{"formula": "Pt2AuAl", "sg": "P4/mmm", "case": "197Au Mössbauer spectroscopy", "xc": "DFT (r2SCAN)", "Au Mössbauer ΔEQ [mm/s]": -1.61, "electric field gradient Vzz at Au [×10²¹ V/m²]": -15.2, "electric field gradient asymmetry η at the gold nucleus": 0.00}
{"formula": "Hf3Au2Al", "sg": "Fd-3m", "xc": "DFT (r2SCAN)", "absolute value of the nuclear quadrupole coupling constant of gold [MHz]": 193, "Au NQR frequency ν_NQR (highest line) [MHz]": 96.5}